Compound	Space group	System	measured	Theory	Remark	Result
InZnCuLu	No. 216	-	-	r2SCAN	-	heat of formation -0.32 eV/atom
CsPd5BiS2	I4mm	-	-	r2SCAN+rVV10	-	net spin moment 0.00 μ_B/atom
Cs3BiBr6	P21/c	-	-	r2SCAN	-	high-frequency dielectric constant ε∞ 3.08
Cs3SbSe4	No. 161	-	-	DD-r2SCANH with spin-orbit coupling	-	lowest direct band-to-band transition energy minus band gap in DD-r2SCANH 0.00 eV
B8 barium oxide	-	-	BaO (Fm-3m): formation enthalpy = -553.5 kJ/mol	r2SCAN	-	heat of formation -2.74 eV/atom
LuTiNbO6	P3	-	-	r2SCAN	-	r2SCAN high-frequency relative permittivity 4.80
MoI2F6	No. 65	-	-	r2SCAN, for the best-conducting or the mean polarisation	-	lowest plasmon energy for the most conductive or the average polarisation 3.66 eV
ZnBa2TeO6	No. 225	-	-	r2SCAN	-	electron DOS mass 0.24 mₑ; lightest principal electron mass 0.25 mₑ; electron effective mass in the heaviest direction 0.25 mₑ; vertical energy gap from the conduction band edge to the next band up 4.21 eV; hole density-of-states effective mass 7.15 mₑ; mh* along the lightest direction 2.21 mₑ
PbSc	No. 123	-	-	r2SCAN	the magnetic order is undecided	highest magnetic moment on any atom 0.53 Bohr magnetons; volume magnetization μ0M 0.17 T; magnitude of the spin polarisation P at the Fermi energy 19 %; E(lowest non-FM order) − E(FM) 0.0 meV per magnetic atom
La4Bi3	I-43d	-	-	r2SCAN+rVV10	-	mean atomic volume 34.2 A^3/atom
vanadium dioxyfluoride (VO2F)	No. 62	-	-	r2SCAN+rVV10	-	static relative permittivity 11.8
ordered Ga0.5Al0.5Cl2	No. 85	-	-	HSE06	-	calculated E_gap 5.06 eV
MoInO4	No. 12	-	-	r2SCAN+rVV10	-	wavenumber of the lowest optical phonon at the Γ point 46 1/cm; wavenumber of the highest vibrational mode at the Brillouin zone center with TO–LO splitting 858 1/cm; mean infrared-active phonon frequency 53 1/cm
InMg2Li2	No. 166	-	-	r2SCAN	-	heat of formation -0.19 eV/atom
sodium hydroxide (NaOH)	No. 44	-	-	r2SCAN	-	net spin moment 0.00 μ_B/atom
Bi3Ca4Sb	No. 221	wavelength: 550, thickness: 10	-	r2SCAN, from the optical spectrum	-	plasma frequency of the conduction electrons 3.64 eV